Simulation summary

rhombohedral Zn2GaAl3O8 [R-3m, rhombohedral], indium at the zinc position (InZn), 1 out of 4 / GGA-PBEsol (remark: doubtful) / M_tot per cell: 0.113 μ_B / maximum site-projected spin moment: 0.031 μ_B
trigonal ordered Sn0.5Si0.5C [P3m1, trigonal], neutral vacant tin site (VSn) (site 2 of 3), 36-atom supercell / GGA-PBEsol (remark: doubtful: the moment doesn't fit the electron count, so bands are partly filled on this k-mesh) / M_tot per cell: 1.201 μ_B / maximum site-projected spin moment: 0.195 μ_B
vacancy-ordered double perovskite cesium hexachlorohafnate, neutral vacant hafnium site (VHf), 36-atom supercell / GGA-PBEsol / M_tot per cell: 4 μ_B
MgZnO2 [R-3m], neutral Zn vacancy, 28-atom cell / GGA-PBE / M_tot per cell: 1.999 μ_B / maximum site-projected spin moment: 0.156 μ_B
InAlPSb [R3m], neutral In vacancy, 28-atom cell / HSE (remark: doubtful) / M_tot per cell: 3 μ_B
rhombohedral Sc2GaAlO6 [R3, rhombohedral], neutral vacant aluminum site (VAl), 40-atom supercell / GGA-PBEsol (remark: doubtful) / M_tot per cell: 3 μ_B / maximum site-projected spin moment: 0.331 μ_B
monoclinic Al4SbPAs2 [Pm, monoclinic], neutral vacant phosphorus site (VP), 32-atom supercell / LAK / M_tot per cell: 1 μ_B / maximum site-projected spin moment: 0.105 μ_B
orthorhombic CaZnF4 [Cmmm, orthorhombic], silver at the calcium position (AgCa), 1 out of 4 / DFT-LDA / M_tot per cell: 1 μ_B / maximum site-projected spin moment: 0.530 μ_B
monoclinic KFeCl4 (potassium tetrachloroferrate(III)) [P21/c, monoclinic], neutral vacant chlorine site (VCl) (site 2 of 4), 24-atom supercell / DFT-LDA / M_tot per cell: 19 μ_B / maximum site-projected spin moment: 3.754 μ_B
tetragonal KTaO3 (potassium tantalum oxide) [P4/mmm, tetragonal], neutral vacant oxygen site (VO) (site 1 of 2), (001)-oriented, in-plane biaxial strain of -1%, supercell size 30 atoms / GGA-PBE (remark: doubtful: the moment doesn't fit the electron count, so bands are partly filled on this k-mesh) / M_tot per cell: 1.186 μ_B / maximum site-projected spin moment: 0.071 μ_B
orthorhombic SrHfO3 (strontium hafnate) [Pnma, orthorhombic], neutral vacant hafnium site (VHf), 40-atom supercell / GGA-PBE / M_tot per cell: 4 μ_B / maximum site-projected spin moment: 0.652 μ_B
orthorhombic ordered Ga0.5Al0.5N [Pmc21, orthorhombic], neutral interstitial hydrogen (H_{i}), 32-atom supercell / PBE+D3(BJ) / M_tot per cell: 0.999 μ_B / maximum site-projected spin moment: 0.275 μ_B
trigonal ordered Cs0.5Li1.5S [P-3m1, trigonal], phosphorus at the sulfur position (PS), 1 out of 12 / GGA-PBEsol / M_tot per cell: 1.001 μ_B / maximum site-projected spin moment: 0.318 μ_B
rutile chromium dioxide [P42/mnm, tetragonal], aluminum at the chromium position (AlCr), 1 out of 8 / HSE / M_tot per cell: 13 μ_B / maximum site-projected spin moment: 2.328 μ_B
NiAs-type MgS [P63/mmc], Mn substituting for Mg, 1 in 18 / GGA-PBEsol (remark: doubtful) / M_tot per cell: 5.002 μ_B / maximum site-projected spin moment: 4.262 μ_B
trigonal ordered Sn0.25Ge0.375Si0.375 [P3m1, trigonal], indium at the germanium position (InGe) (site 3 of 3), 1 out of 12 / DFT-LDA (remark: doubtful) / M_tot per cell: 0.261 μ_B / maximum site-projected spin moment: 0.045 μ_B